DFT results

DFT (r2SCAN) predicts that CuNbO₄ (#13) has a maximum atomic magnetic moment μ_max of 1.02 Bohr magnetons, a magnetization of 0.00 T and an energy advantage of parallel spin alignment over the best alternative arrangement of -33 meV per magnetic atom. r²SCAN+U predicts that TiTcO₄ (#109) has a maximum atomic magnetic moment μ_max of 1.59 Bohr magnetons, a magnetization of 0.00 T and an energy advantage of parallel spin alignment over the best alternative arrangement of -99 meV per magnetic atom.